At the r2SCAN level, Ta2CoB2 (space group Immm) shows an incompressibility of 287 GPa.

At the r2SCAN level, MoMn2C (space group Cmcm) shows a formation energy from the elements of 0.04 eV per atom.

According to r2SCAN, ZrNb4N6 (space group P6322) (no spin) has a formation energy from the elements of -1.45 eV per atom.

According to r2SCAN, Sr3AsN (space group Pnma) has a G of 33 GPa and an E of 82 GPa.